Simulation summary

| Formula | Space group | System | Theory | Result |
|---|---|---|---|---|
| Pd6CuAuIn2 | C2 | SL with (m, n) = (1, 1) | HSE06 | theoretical band-gap energy 0.00 eV |
| AlGaS2Te | Imm2 | SL with (m, n) = (1, 1) | LDA | formation energy from the elements -0.77 eV atom⁻¹ |